| Crystal | Space group | System | Functional | Result |
|---|---|---|---|---|
| Ga2Ni3Sc | P63/mmc | - | mTASK | DOS within ~0.4 eV of E_F 0.420 states/eV per atom |
| As2SbSn4 | Ama2 | - | r2SCAN | DOS within ~0.4 eV of E_F 0.379 states/eV per atom |
| Mo2Se3Te | P-1 | P-1 configuration, 46% heteroatomic pairs | rVV10 | DOS within ~0.4 eV of E_F 0.339 states/eV per atom; arithmetic mean of the Voigt and Reuss shear moduli 20.43 GPa; Young's modulus E in the Hill approximation 53.42 GPa; highest zone-center phonon frequency of the computed cell 297.0 cm-1; energy per atom referenced to the Pm atomic arrangement 33.49 meV per atom; isotropic Poisson ratio (VRH) 0.307 |
| NbSe8Sn2Ti | P3m1 | with the lattice vectors of TiSn2NbS8 | r2SCAN | DOS within ~0.4 eV of E_F 0.257 states/eV per atom |